Calculated properties

Task: estimate the PBEsol result for Si$_{2}$GeSn (#8).
Answer: resistivity at 300 K 13 μΩ cm

Task: estimate the r2SCAN result for Al$_{2}$ZnAgLa (#119).
Answer: resistivity at 300 K 15 μΩ cm

Task: estimate the r2SCAN result for Mo$_{5}$W$_{3}$ (#5) (on the lattice of Ta3Mo5).
Answer: resistivity at 300 K 7 μΩ cm

Task: estimate the PBEsol result for Sn$_{2}$Cd$_{2}$LaBa (#164).
Answer: resistivity at 300 K 86 μΩ cm